PBEsol gives Cs2Zn2AsP in P-3m1 (2 + 2 superlattice) a ΔH_f of -0.4 eV atom⁻¹.
LDA gives Rb2InCuCl6 in Fm-3m, cubic (remark: doubtful: it includes the strain energy of another functional's geometry) a ΔH_f of -1.5 eV atom⁻¹.